[r2SCAN+rVV10] Si2H6 adsorbed on hydroxylated bixbyite In2O3(111), with 3.4 bridging OH per nm², coverage 0.56 per nm², intact (remark: not checked against measurements; at best metastable, as a reacted form is lower in r2SCAN+rVV10; a bond of the surface opens): adsorption energy, defined as E(adsorbate/surface) − E(surface) − E(free adsorbate) = -0.79 eV
[DFT (r2SCAN)] Si3Ge (P-4m2) doped with thallium to 7.5×10²⁰ cm⁻³ (2.08% of the silicon sites), long-range-ordered alloy, q = 0 dopant with periodic images, nearest neighbors 2 Si and 2 Ge, r2SCAN lattice of the undoped host, site point group mm2, no SOC (remark: the same calculation in HSE06 missed its lab check; another form is close in energy, and other methods may prefer it): theoretical change in E_g with doping (host-like valence edge to host-like conduction edge) = -0.135 eV
[r2SCAN ΔSCF] amorphous oxide with a metal composition of In:Ga:Zn = 2:1:2, Zn atom (neighbours O at 1.93, 1.96 and 2.05 Å; H at 1.64 Å; nearest metal In at 2.91 Å; 1.64 Å from the defect) at an O vacancy holding two H (charge 0; as two H on metals; the missing O was bonded to 3 In and 1 Zn; nearest metals In at 2.0 Å, Zn at 2.1 Å, In at 2.2 Å, In at 2.3 Å and Zn at 3.6 Å) (remark: not checked against measurements; a learned potential made the glass): E_B(Zn 2p) − ⟨E_B(Zn 2p, defect-free film)⟩ = 0.28 eV
[one-shot HSE06 on r2SCAN+rVV10 orbitals and geometries] freestanding ZrO2 membrane with (101) faces and 4 cation layers, derived from the polar oIII polymorph (Pca2_1), P ∥ c, F⁻(ads) on the P+ face and substitutional F_O on the P− face, 1 of each per 37 Å² cell (remark: not checked against measurements; the bare film is only metastable): reaction energy per pair of surface charges added to the bare film, consuming HF and releasing H2O (negative = favorable) = -3.358 eV, change in ionization potential relative to the bare film (from the bulk VBM, averaged over both surfaces) = 1.17 eV
[r2SCAN-D4/SMD//B3LYP-D4] aqueous-phase scission of the silicon–oxygen bond in Si(OSiH3)F2-OSiH3 (a molecular model for SiO2) by the HF2⁻ ion, no further explicit solvent waters, etchant at 1 M, associative pathway (remark: this method missed its lab check; with so few waters the separated reactants lie too high, so the etchant seems too reactive): relative Gibbs energy of TS3 (Si-O scission, 25 °C, separated reactants = 0) = -12.0 kJ mol⁻¹, relative Gibbs energy of the post-reaction complex (25 °C, separated reactants as zero) = -33.5 kJ mol⁻¹
[hybrid DFT (HSE06)] interfacial N dangling bond backed by two Si and one Al, with H added, in Si3N4 on the polar faces of Al0.25Ga0.75N, interface 1, a-Si3N4 on the metal face of Al0.25Ga0.75N(0001), 1.1 Å into the Si3N4 (remark: one site in one model; a lower structure may be missing; not checked against measurements): H removal energy referenced to the free atom at E_F = (E_c + E_v)/2 of Al0.25Ga0.75N (positive if bound) = 3.75 eV, E_bind(H) (isolated-atom reference, exothermic positive, E_F = E_CBM of Al0.25Ga0.75N) = 1.89 eV
[PBEsol on HSE06 geometries] cubic diamond (carbon), Be-Si pair (Be_C–Si_C), charge -1, spin 1/2, about C3v symmetry, nucleus: C with 3 C at 1.51 to 1.53 Å and 1 Be at 1.61 Å, 2.51 Å from the atom with the most spin, mean of 3 alike: isotropic ¹³C hyperfine coupling constant = 12.2 MHz, ¹³C anisotropic hyperfine parameter b (A∥ = a + 2b) = 7.45 MHz, Voronoi spin population of the atom = 0.061 electrons
[DFT (r2SCAN)] AuSn [P63/mmc], (10-10) surface, NiAs-type structure, 18.9 Å slab, relaxed in the 1×1 cell, cut between atomic planes 1.26 Å apart, with Sn outermost on both sides, for the Au atom 1.18 Å below the outermost atom: z − z_bulk (z along the outward surface normal) = -0.13 Å, in-plane displacement from the bulk position = 0.00 Å, Bader charge = -0.66 e, shortest Au-Sn interatomic distance = 2.793 Å
[TASK] extra O atom at an interstitial site near the amorphous HfO2/amorphous In2O3 interface, layer: amorphous In2O3, distance from interface 1: 6.8 Å, bonded atoms: 1 In + 2 O (charge +2), 4 In (charge -2) (remark: one site in one model; a metastable level in HSE06; the glass itself may hold the carrier; includes a wider rearrangement of the stack; the defect moves or rebonds away from this site; not converged with the cell's size; its depth differs with its charge; the same calculation in HSE06 missed its lab check): E_t − E_v (0/-1), a-In2O3 = 1.74 eV, E_t − E_v (-1/-2), a-In2O3 = 0.76 eV
[rev-vdW-DF2] solid Fe(C10H14O2)(CO)3 (C10H14O2 has SMILES CC(=O)OC1=CCC(C)(C)C=C1), molecular crystal, SG P21/c, 4 f.u./primitive cell: volumetric mass density = 1.540 g cm⁻³, unit cell dimension along the unique axis = 13.979 Å
[ωB97X-D3(BJ)] reactant complex of the gas-phase addition W((CH3)3CN)2(N(CH3)2)2 + N2H4 → W((CH3)3CNH)((CH3)3CN)(N(CH3)2)2(NH2NH), singlet state: distance between the H and N atoms whose bond is broken in the reaction = 1.02 Å, Mayer bond index of the H-N bond that the reaction cleaves = 0.95, W-N bond distance (bond that forms during the reaction) = 3.85 Å, W-N MBO (bond formed on reaction) = 0.04, H-N bond distance (bond that forms during the reaction) = 2.56 Å, H-N MBO (bond formed on reaction) = 0.00
[transition-state theory on PBEsol with r2SCAN+rVV10's prefactor] isolated Pt adatom on strained Au(111) (in-plane ε_xx = ε_yy = −3%) (remark: not checked against measurements): adatom hop rate per path along the easy diffusion direction at 25 °C = 7.1e+10 s⁻¹
[DFT (r2SCAN)] SiC [F-43m], F on C's site at the C core of the Lomer edge dislocation, Burgers vector 1/2⟨110⟩, line along ⟨110⟩, glide plane (001), core structure: 5/7 ring, one defect per 12.3 Å of line (remark: this method missed its lab check in Si; may be much too strong, as the cell's other dislocations add to the shear; an electronic state is unsure; the crystal between the cell's cores is strongly sheared): defect–dislocation interaction energy at E_F = E_g/2 above the VBM, attraction counted as positive, charge +1 at the core and +2 in bulk = 2.42 eV, E_b to the dislocation (q = +3, E_b > 0 attractive) = 1.09 eV, E_b to the dislocation (q = +1, E_b > 0 attractive) = 2.43 eV
[HISS] O interstitial defect near the interface between SiO2 and the underlying Si3N4, host a-SiO2, depth from interface 2: 0.5 Å, bonded neighbors: 2 Si at q = +2, 2 Si at q = -2 (remark: one site in one model; includes a wider rearrangement of the stack; the defect moves or rebonds away from this site; not converged with the cell's size; the same calculation in HSE06 missed its lab check): effective electron correlation energy, U_eff, of the defect in charge state +1 = 1.26 eV
[r2SCAN+rVV10] adsorbed NH2 on Ge(111):H with every surface Ge site bearing one H, coverage 0.80 × 10¹⁴ cm⁻², molecular state (remark: at best metastable, as a reacted form is lower in r2SCAN+rVV10; a bond of the surface opens): adsorbate net charge from Bader analysis = -0.48 e, VL shift upon adsorption = -0.31 eV, adsorbate magnetic moment, Hirshfeld spin analysis, magnitude = 0.13 μ_B
[DFT (r2SCAN)] WC [P-6m2], WC-type structure, in compression along [0001], other stresses relaxed: true stress in compression at 0.8% strain = 7.61 GPa, true stress in compression at 2% strain = 19.7 GPa, true stress in compression at 4% strain = 41.4 GPa, true stress in compression at 6% strain = 65.3 GPa, true stress in compression at 8% strain = 91.2 GPa, true stress in compression at 10% strain = 119.8 GPa
[PBEsol + spin-orbit coupling + Landauer transport] Σ85 (11 7 0)[001] symmetric tilt grain boundary in bcc W (remark: the same calculation in r2SCAN missed its lab check): areal resistance = 1.38 fΩ m², average reflection probability R = 51.7 %, Landauer conductance per unit area = 0.3756 ×10¹⁵ S/m²
[DFT (r2SCAN)] monoclinic hafnium oxide, vacancy-H pair (Va_Hf–H_i), spin magnetic moments of 0 and 1 μB in charge states +1 and 0, respectively, metastable in charge state 0 (remark: the carrier changes its orbital on the way; one vibration describes it poorly; the host also self-traps holes; such barriers missed their lab check, and real ones can be far lower): classical barrier for hole capture at charge state 0 (configuration-coordinate diagram) = 0.19 eV
[HSE06-D3(BJ)//r2SCAN+rVV10] α-cristobalite SiO2(101) at a single-silanol coverage of 4.9 groups/nm², etch step (*O)3SiCl + HCl(g) + H2O(g) → (*O)2SiCl2 + *OH + H2O(g) (HCl breaking the Si-O back bond, with H2O as the proton's relay), lateral cell size: 1.63 nm²: theoretical pre-reaction bandgap of the thin slab with surface states = 7.70 eV, highest occupied level of the slab relative to the vacuum level before reaction = -9.13 eV, lowest unoccupied orbital energy of the initial slab on the absolute vacuum scale = -1.43 eV, theoretical band gap of the thin slab at the transition state, including surface states = 6.04 eV, theoretical HOMO–LUMO gap of the thin slab after the step (including surface states, any gaseous product removed) = 7.22 eV, highest occupied orbital energy ε_HOMO of the slab relative to E_vac (post-step, any volatile product removed) = -8.74 eV
[ωB97X-D3(BJ)] exchange reaction NiCl2(g) + Zn(C2H5)2(g) → Ni(C2H5)Cl(g) + Zn(C2H5)Cl(g): r(Ni–Cl) of the reacting bond in the first reactant = 2.07 Å, Mayer bond index for the Ni-Cl bond that reacts in the first reactant = 1.15, first reactant's Hirshfeld charge on nickel = 0.41 e, length of the reacting Zn–C bond in the second reactant = 1.96 Å, second-reactant Mayer bond order for the Zn–C bond that undergoes reaction = 0.97, charge on the zinc centre in the second reactant by Hirshfeld partitioning = 0.48 e
[LAK on r2SCAN geometries] amorphous indium-gallium oxide (1:1 In:Ga), O atom (bonded to 3 Ga at 1.84 to 1.98 Å), quenched, defect-free, sample ID 7 (remark: such values missed their lab check; a learned potential made the glass): ¹⁷O quadrupole coupling C_Q (eQV_zz/h) = 4.29 MHz
[PBE0-D3(BJ)/SMD//B3LYP-D4] SiH3–GeH3 + H2O (aqueous Si–Ge cleavage assisted by NH3, SiGe cluster model), with 3 extra water molecules treated explicitly, 1 mol L⁻¹ etchant, direct pathway involving no adduct (remark: this method missed its lab check; ωB97M-V's barriers for Ge and SiGe are far above those from measured etch rates): Gibbs energy of activation at 25 °C taken as the largest increase from the reactants or any preceding minimum = 66.0 kJ mol⁻¹, log10 k (Eyring, per bond, k in s⁻¹, 25 °C, 1 M etchant) = 1.2
[PBEsol on HSE06 geometries] zinc-blende boron nitride, substitutional Ni on the B site (Ni_B), charge +1, spin 1, about Cs symmetry, nucleus: N with 4 B at 1.55 to 1.57 Å, 3.97 Å from the atom with the most spin, mean of 2 alike: isotropic hyperfine parameter A_iso of ¹⁴N = 2.19 MHz, ¹⁴N anisotropic hyperfine constant b (A∥ = a + 2b) = 0.81 MHz, e²Qq/h (¹⁴N) = -0.15 MHz, Voronoi spin population of the atom = 0.024 electrons
[RPBE//rev-vdW-DF2] reaction Ni(Me-amd)2* + O* → Ni(CH3NC(CH3)NCH2)(Me-amd)* + OH* on Ni(111), Me-amd: N,N'-dimethylacetamidinate (remark: the barrier may be too low, as DFT didn't follow the whole path): activation barrier from reactants adsorbed at infinite separation = 1.23 eV
[transition-state theory with Eckart tunneling on PW6B95-D3(BJ)//ωB97X-D3(BJ)] gas-phase protolysis Pt(CH3)3Cp + PH3 → Pt(CH3)2(PH2)Cp + CH4 (remark: the same calculation in ωB97M-V missed its lab check on rates): log10 of the high-pressure-limit rate constant (cm³ molecule⁻¹ s⁻¹) at 100 °C = -38.0, log10 of the high-pressure-limit rate constant (cm³ molecule⁻¹ s⁻¹) at 200 °C = -32.9, log10 of the high-pressure-limit rate constant (cm³ molecule⁻¹ s⁻¹) at 300 °C = -29.5, log10 of the high-pressure-limit rate constant (cm³ molecule⁻¹ s⁻¹) at 400 °C = -27.1
[ωB97M-V//ωB97X-D3(BJ)] the gas-phase dissociation Hf(NMe2)3(OAc)⁻ → Hf(NMe2)3⁻ + OAc (remark: not checked against measurements; the ion is at best metastable): ΔE of dissociation at 0 K = 5.68 eV
[harmonic transition-state theory on r2SCAN+rVV10//rev-vdW-DF2] the reaction Si2H6* → SiH3SiH2* + H* on Co/Si-terminated CoSi(100) precovered with 3.4 CH2CHCH2 per nm², 1.17 nm² cell (remark: the same calculation in rev-vdW-DF2 missed its lab check on clean surfaces' barriers; the layer rearranges into a higher form than its reference, and a lower one may exist; an adsorbed state may be short-lived; it may split as it lands; the slab's lower magnetic state isn't used): 200 °C forward rate constant, log10(k/s⁻¹) = 12.6, 300 °C forward rate constant, log10(k/s⁻¹) = 12.7, 400 °C forward rate constant, log10(k/s⁻¹) = 12.8
[ωB97M-V/C-PCM//B3LYP-D4] Si(SiH3)2(OH)-SiH3 silicon model cluster with its Si-Si bond oxidized by H2O2 + H3O⁺ in aqueous solution, 3 additional explicit solvent waters, etchant standard state 1 mol/L, etchant pieces together from the start, non-lowest alternative, multistep oxidation (remark: this method missed its lab check): Gibbs energy of activation at 25 °C taken as the largest increase from the reactants or any preceding minimum = 131.6 kJ mol⁻¹
[rev-vdW-DF2] subsurface P_i in IrSi(011) (Si termination), axis convention b < a < c, θ(P) = 1.3 nm⁻², preferred site 0–2.15 Å deep (remark: this method missed its lab check on pure metals; a host atom moved far off its site; metastable, as a structure with a displaced host atom lies over 1 eV lower): E_abs(P) vs. PH3(g) − 3/2 H2(g) (exothermic if < 0) = 1.24 eV, energy with respect to surface-adsorbed P = 2.23 eV
[HSE06+D3(BJ)] O vacancy near the interface of amorphous Al2O3 on single-layer WSe2, 5.5 Å deep in the a-Al2O3 layer measured from interface 2, bonded to 3 Al (remark: one site in one model; includes a wider rearrangement of the stack; an unsure charge correction; a lower structure may be missing; this method missed its lab check): ε(+2/0) − E_VBM (monolayer WSe2) = 1.43 eV, ε(+2/0) below the CBM of monolayer WSe2 = 0.32 eV, E_t − E_v (+2/0), a-Al2O3 = 3.74 eV, energy from the +2/0 transition level up to the amorphous Al2O3 CBM = 1.70 eV
[transition-state theory with Eckart tunneling on ωB97M-V//ωB97X-D3(BJ)] the gas-phase addition W((CH3)3CN)2(N(CH3)2)2 + CH3OH → W((CH3)3CNH)((CH3)3CN)(N(CH3)2)2(CH3O) (remark: not checked against measurements; may be far slower at low pressure): log10 of the high-pressure-limit rate constant (cm³ molecule⁻¹ s⁻¹) at 100 °C = -20.1, log10 of the high-pressure-limit rate constant (cm³ molecule⁻¹ s⁻¹) at 200 °C = -19.2, log10 of the high-pressure-limit rate constant (cm³ molecule⁻¹ s⁻¹) at 300 °C = -18.6, log10 of the high-pressure-limit rate constant (cm³ molecule⁻¹ s⁻¹) at 400 °C = -18.1
[DFT (r2SCAN)] amorphous Ga-Zn oxide (Ga:Zn = 2:1), O atom (bonded to 2 Ga and 1 Zn; 2.40 Å from the defect) at an O vacancy (charge +2; the missing O was bonded to 2 Ga and 1 Zn; nearest metals Ga at 2.3 Å, Ga at 2.5 Å, Ga at 2.6 Å, Zn at 3.1 Å and Ga at 3.4 Å) (remark: such values missed their lab check; a learned potential made the glass): ¹⁷O quadrupole coupling C_Q (eQV_zz/h) = 5.33 MHz, electric field gradient asymmetry parameter = 0.58